Simulation summary

Formula; Symmetry; Case; Method; Remark; Result
Zr (zirconium); No. 194; vacancy-mediated migration of Cd, substitutional on the Zr site, paired with V_Zr; optB86b-vdW on r2SCAN geometries; the same calculation in r2SCAN missed its lab check on differences between solutes; "activation energy for diffusion including vacancy formation, thermal equilibrium vacancies 2.85 eV; Q at fixed vacancy concentration 0.68 eV"
amorphous HfOF2; -; reaction Hf* + 4 F* + 4 HCOOH(g) → Hf vacancy + Hf(HCOO)4(g) + 4 HF(g) at a top Hf atom (originally bonded to 6 F), 1.39 nm² cell; rev-vdW-DF2//r2SCAN+rVV10; "r2SCAN+rVV10 missed its lab check on which materials etch; one site of one small amorphous model"; ΔE_overall per atom removed 3.17 eV
SrO-terminated tetragonal SrTiO3(001), hydroxylated with 3.3 two-Sr-bridging OH and 3.3 lattice OH per nm², with NH2 adsorbed; -; molecular adsorption, coverage 0.83 nm⁻²; ωB97M-V//r2SCAN+rVV10; "not checked against measurements; the real surface's reconstruction is left out; the surface is metastable, as it has a lower form"; binding energy to the surface (negative if bound) -0.62 eV
amorphous 3:1:2 indium-gallium-zinc oxide; -; nearest metal to an H on metal at an O vacancy holding two H (charge +2); LAK on r2SCAN geometries; "such values missed their lab check, which had only other elements; a learned potential made the glass; some sites include a lasting rearrangement of the glass"; "mean magnitude of the ¹¹⁵In quadrupolar coupling constant C_Q over 4 sites where that atom is In 176 MHz; unsigned quadrupolar coupling C_Q of the ¹¹⁵In nucleus, lowest value among 4 sites where the species is In 154 MHz; max. absolute ¹¹⁵In QCC (C_Q, 4 In sites) 209 MHz; SD (1σ) of abs(C_Q) for ¹¹⁵In over 4 In sites 26 MHz"
Pt diffusion in fcc Rh (bulk); -; -; PBEsol; the same calculation in r2SCAN missed its lab check; "substitutional platinum energy relative to the most stable platinum state there 0.00 eV; relative energy of the substitutional Pt–vacancy pair on Rh sites, referenced to the most stable Pt state there 1.93 eV"
pristine InAs(110); -; "band of the umbrella of CH3 bonded to N (mixed with the antisymmetric deformation of CH3 bonded to Si; 2 modes per cell) at the reacting site after the step SiMe3(NMe2) → SiMe3* + NMe2*, lateral cell size 1.6 nm²"; r2SCAN+rVV10; the product may have lower forms; relative weight of the specified vibration in the band 78 %
anion-doped polar o-HfO2 with 3.12% of the anion sites occupied by N and 1.56% of the O sites vacant as charge compensation; -; Hf32O61N2 supercell of a (111) film at 0% biaxial strain, uniform switching path through the tetragonal structure; r2SCAN; not checked against measurements; "polarization switching barrier 72.2 meV per formula unit; total energy change on polarization reversal with the dopant configuration frozen 14.0 meV per formula unit; half of the polarisation reversal 2P_s along the c-axis 48.4 μC cm⁻²"
bare (111)-oriented copper surface; -; "Ti atom (in C4H12N2Ti; bonded to 2 N, and to 4 Cu of the surface) of the adsorbed product of the step Ti(NMe2)3* → Ti(NMe2)2* + NMe2* (earlier: Ti(NMe2)4 dissociates at its bond to NMe2), adsorbed at a surface density of 1.14 × 10¹⁴ per cm²"; r2SCAN+rVV10; the product may have lower forms; "minimum Ti–N bond length 1.87 angstrom; maximum Ti–N bond length 1.92 angstrom; length of the shortest bond from titanium to surface copper 2.46 angstrom; d_max(Ti–Cu) to the surface 3.09 angstrom; Δz above the uppermost heavy atom of the adsorbate-free surface 2.1 angstrom"
gas-phase dissociative electron attachment e⁻ + NbF5(NCMe) → NbF4(NCMe) + F⁻; -; NCMe: acetonitrile; B2GP-PLYP-D3(BJ)//ωB97X-D3(BJ); not checked against measurements; minimum energy thermochemically required for the reaction at 0 K 1.98 eV
α-cristobalite SiO2(101) surface with 4.9 single silanol groups per nm²; -; "W atom (in F4W; bonded to 4 F, and to 2 O of the surface) of the adsorbed product of the step O-H* + O-WF5* → (O)2WF4* + HF (earlier: WF6 binds at O-H and loses F as HF), adsorbed at a surface density of 0.61 × 10¹⁴ per cm²"; r2SCAN ΔSCF on r2SCAN+rVV10 geometries; "not checked against measurements; the product may have lower forms; less sure, as electrons probably drifted into a level that the hole pulls down; less sure for a transition metal in a compound"; "W 4f7/2 binding energy shift relative to W bonded to 6 F in gas-phase WF6 -2.33 eV; final-state component ΔE_final of the W 4f7/2 shift from W bonded to 6 F in WF6 gas -1.54 eV"
amorphous GaZnO_x (Ga/Zn = 1/5); -; "O atom (neighbours Ga at 1.81 Å (which has 4 O), Zn at 1.95 Å (4 O), Zn at 1.95 Å (4 O); 3.22 Å from the defect) at an O vacancy (charge 0; the missing O was bonded to 1 Ga and 3 Zn; nearest metals Zn at 1.4 Å, Zn at 1.8 Å, Zn at 1.9 Å, Ga at 3.0 Å and Zn at 3.4 Å), broadening of 1 eV, energy axis shifted so the ZnO peak matches experiment"; r2SCAN with half a core hole; "not checked against measurements; a learned potential made the glass; includes a lasting rearrangement of the glass"; "O K-edge XANES peak height (absolute cross section, peak 1 of 3) 1.02 Mb; peak absorption cross section at the oxygen K edge (2nd peak out of 3) 1.06 Mb; maximum cross-section of the 3rd of 3 peaks in the O K-edge absorption spectrum 0.51 Mb"
bare (110)-oriented molybdenum surface; -; Ru atom (bonded to 7 C, and to 3 Mo of the surface) of intact adsorbed (2,4-dimethylpentadienyl)(ethylcyclopentadienyl)ruthenium, adsorbed at a surface density of 0.89 × 10¹⁴ per cm²; r2SCAN ΔSCF on r2SCAN+rVV10 geometries; "not checked against measurements; partly dissociated, with a bond stretched by over 18%; less sure for a transition metal in a compound"; "core-level Ru 3d5/2 binding-energy shift (relative to Ru bonded to 10 C in gaseous Ru(EtCp)(dmpd), after adding the adsorbate-free surface's work function) -1.08 eV; initial-state part of the Ru 3d5/2 shift (relative to Ru bonded to 10 C in gaseous Ru(EtCp)(dmpd), after adding the adsorbate-free surface's work function) 1.70 eV; final-state (screening) part of the Ru 3d5/2 shift (relative to Ru bonded to 10 C in gaseous Ru(EtCp)(dmpd), after adding the adsorbate-free surface's work function) -2.78 eV"
Al–Cl bond cleavage in adsorbed AlCpCl2 to AlCpCl* + Cl* on RuAl(110) with mixed Al/Ru termination; -; -; harmonic transition-state theory on RPBE//rev-vdW-DF2; an adsorbate's ring lies on the surface, and has nearly left its metal; "log10 of the forward rate constant in s⁻¹ at 200 °C 10.7; log10 of the forward rate constant in s⁻¹ at 300 °C 11.1; log10 of the forward rate constant in s⁻¹ at 400 °C 11.4; base-10 logarithm of the per-site reverse rate constant in s⁻¹ at 300 °C and unit coverages 12.7"
short-circuited Ir(110)/Pca2_1-HfO2(001)/Ir(110) heterostructure; -; 8 cation planes thick, fcc Ir strained to fit the film, abrupt single-domain model, polarization counted from cubic fluorite, polarized from bottom to top, with one O moved from the film's outermost layer into the electrode at the top interface, one per 79 Å², neutral cell, planes counted from the interface that the polarization points away from; r2SCAN+rVV10; "not checked against measurements; an electrode reconstructed; the defect may be spread over several sites"; "layer-resolved density of states at E_F for cation layer 1 0.052 per eV per cation; layer-resolved density of states at E_F for cation layer 2 0.0045 per eV per cation; layer-resolved density of states at E_F for cation layer 3 0.00022 per eV per cation; layer-resolved density of states at E_F for cation layer 4 1.7e-05 per eV per cation; layer-resolved density of states at E_F for cation layer 5 3e-05 per eV per cation; layer-resolved density of states at E_F for cation layer 6 0.00037 per eV per cation"
lithium and scandium co-doped ZnO, hexagonal BN-like polymorph with planarity enforced, 16.7% and 16.7% of cation sites respectively; -; 0 GPa, Zn32Li8Sc8O48 quasirandom supercell, single configuration; PBEsol; not checked against measurements; "a 3.454 angstrom; cell parameter c 4.408 angstrom"
product complex of the gas-phase reaction CoCp2 + SiF(OSiH3)3 → CoCpF + Si(OSiH3)3(cyclo[CHCHCHCHCH]); -; "doublet; second reactant: a molecular model of a fluoride; surface modeled: silica"; ωB97X-D3(BJ); -; "separation of the silicon and carbon atoms between which the reaction forms a bond 1.88 angstrom; bond order (Mayer) of the Si–C bond formed on going from reactants to products 0.96"
baddeleyite-type hafnia; -; La_Hf–Nb_Hf pair, charge +1, spin 1/2, about C1 symmetry, nucleus: Hf with 7 O at 2.00 to 2.42 Å, 2.2 Å from the atom with the most spin; HSE06; -; "Voronoi spin population of the atom -0.014 electrons; s-orbital spin population in the atom's PAW sphere -0.001 electrons; integrated d spin density inside the atomic PAW sphere -0.014 electrons"
α-phase AlF3(11-20); -; ligand transfer F* + BCl3 → Cl* + BFCl2, which hands Cl to a top Al atom (originally bonded to 5 F), lateral cell area of 1.39 nm²; rev-vdW-DF2//r2SCAN+rVV10; "r2SCAN+rVV10 missed its lab check on barriers; a lower path may exist"; "energy barrier from the adsorbed state 0.33 eV; ΔE_TS (relative to the separated reactants) -0.71 eV; reverse activation energy from the adsorbed products 0.04 eV; E_a,overall (largest rise from any state to a later one, incl. desorption) 0.76 eV"
splitting of surface-bound HCHO into surface-bound CH2 and O on the iridium (111) surface already carrying 1.9 ethylcyclopentadienyl ligands per square nanometer; -; simulation cell of 1.61 nm² in the surface plane; rev-vdW-DF2; -; "C–O distance in the transition state, breaking bond 2.21 angstrom; transition-state imaginary-mode wavenumber with immobile slab atoms, sign dropped 331 cm-1; net adsorbate charge at the transition state from Bader analysis -0.82 e; zero-point vibrational energy correction to the forward reaction barrier -0.09 eV"
hydroxylated wurtzite ZnO(0001), with 5.6 bridging OH per nm²; -; "surface O atom (bonded to Zn, and to Si of the adsorbate; accepting an H bond from O; 0.6 Å above the adsorbate-free surface's top heavy atom) beside reacted SiH4 (split into SiH3 (on O) and H (on Zn)), coverage 0.92 per nm²"; PBEsol ΔSCF on r2SCAN+rVV10 geometries; "its lab check passed, but had no case like this; the slab has an unscreened polarization field; the slab's own field lowers the top's lines by roughly 0.2 eV against the substrate's; other products may be lower"; "O 1s BE (vs. E_vac of the adsorbate-free surface, one-point calibration to experiment) 533.69 eV; O 1s relative binding energy (substrate line set to zero) 0.16 eV"
reaction of VCl4 with Si2Cl6 to form V(SiCl3)Cl3 and SiCl4 in the gas phase; -; -; transition-state theory with Eckart tunneling on PBE0-D3(BJ)//ωB97X-D3(BJ); not checked against measurements; "base-10 logarithm of the limiting high-pressure rate constant k_∞ in cm³ molecule⁻¹ s⁻¹ at 100 °C -45.1; base-10 logarithm of the limiting high-pressure rate constant k_∞ in cm³ molecule⁻¹ s⁻¹ at 200 °C -38.8; base-10 logarithm of the limiting high-pressure rate constant k_∞ in cm³ molecule⁻¹ s⁻¹ at 300 °C -34.6; base-10 logarithm of the limiting high-pressure rate constant k_∞ in cm³ molecule⁻¹ s⁻¹ at 400 °C -31.7"
CH3CH(CH3)OH on the TMM-covered Ru(0001) surface (2.9 TMM nm⁻²); -; 1.02 nm² cell, tmm: trimethylenemethane; r2SCAN+rVV10//rev-vdW-DF2; the same calculation in rev-vdW-DF2 missed its lab check on clean surfaces; ΔE_ads (negative for stable adsorption) -0.40 eV
(01-11) surface of hexagonal (P-3m1) La2O3; -; Δμ_H2O = -1.0 eV (vs. the gas-phase H2O molecule, 0 K), most stable termination identified; r2SCAN+rVV10; this method missed its lab check; γ 0.55 J/m²
Ge(100)-(2×1) with 0.5 ML OH and 0.5 ML H, one of each per dimer, every OH on the same side of the dimer row; -; reaction O-H* + Ti(NMe2)4 → O-Ti(NMe2)3* + HNMe2 (first ligand exchange), 1.28 nm² slab cell; RPBE//r2SCAN+rVV10; not checked against measurements; "ΔE_ads before reaction (negative if bound) 0.45 eV; E(separated products) − E(separated reactants) -0.61 eV; reaction energy to the adsorbed product state, referenced to the separated reactants, before desorption 0.31 eV; E_des (product) -0.92 eV"
Al; Fm-3m; Cd on Al's site; r2SCAN; not checked against measurements; dissolution energy of Cd, referenced to bulk Cd 0.75 eV
cubic Sc2O3; Ia-3; F on O's site next to Zr on Sc's site, in its lowest form at each charge; HSE06; "the supercell may bias an open shell's anisotropy; not checked against measurements"; "lowest eigenvalue of the elastic dipole tensor in charge state -1, with the Fermi level at the VBM (positive for lattice expansion) 9.9 eV; median eigenvalue of P_ij for q = -1 and E_F = E_v (positive = lattice expansion) 11.0 eV; maximum eigenvalue of the elastic dipole tensor P_ij for q = -1 and E_F = E_VBM (positive = expansive) 12.9 eV"
Si3H8 adsorbate on tetragonal WSi2(112) (Si termination) precovered with CH3 at 4.8 nm⁻²; -; simulation cell of 1.24 nm² in the surface plane; r2SCAN+rVV10//rev-vdW-DF2; the same calculation in rev-vdW-DF2 missed its lab check on clean surfaces; "ΔE_ads (negative for stable adsorption) -0.39 eV; adsorption energy difference from the bare surface (positive if weaker) 0.14 eV"
amorphous form of In2O3; -; O atom (bonded to 3 In at 2.10 to 2.17 Å), defect-free quenched configuration #7; r2SCAN; "such values missed their lab check; a learned potential made the glass"; "¹⁷O quadrupole coupling constant (C_Q) 1.90 MHz; quadrupole asymmetry parameter η 0.33"
amorphous GaZnO_x (Ga/Zn = 2/1); -; O atom (bonded to 2 Ga and 2 Zn at 1.84 to 2.47 Å), defect-free quenched configuration #5; r2SCAN; "such values missed their lab check; a learned potential made the glass"; "¹⁷O quadrupole coupling constant (C_Q) 3.09 MHz; quadrupole asymmetry parameter η 0.53"
CoF2 (110); -; reaction Co* + 2 F* + HCl(g) → Co vacancy + CoFCl(g) + HF(g) at a top Co atom (originally bonded to 5 F), lateral cell area of 1.25 nm²; rev-vdW-DF2//r2SCAN+rVV10; "r2SCAN+rVV10 missed its lab check on which materials etch; its electronic state is in doubt"; ΔE_overall per atom removed 2.81 eV
reaction RhCl3* → RhCl2* + Cl* on Si-terminated MnP-type RhSi(011) (axes b < a < c) precovered with 7.6 Cl per nm²; -; simulation cell of 1.58 nm² in the surface plane; harmonic transition-state theory on rev-vdW-DF2; "this method missed its lab check on clean surfaces' barriers; the layer rearranges into a higher form than its reference, and a lower one may exist; any barrier to entering the layer is left out; may be too fast, as any rise to the separated fragments isn't counted"; decadic logarithm of the reactive sticking coefficient at 300 °C in the absence of blocking by the layer 0.0
α-aluminum oxide; -; Mn_Al, charge -1, spin 5/2, about C3 symmetry, nucleus: Mn with 6 O at 1.99 to 2.21 Å, part of the defect and with the most spin; HSE06; not checked against measurements; "⁵⁵Mn NQCC (eQV_zz/h) 33.0 MHz; η 0.00"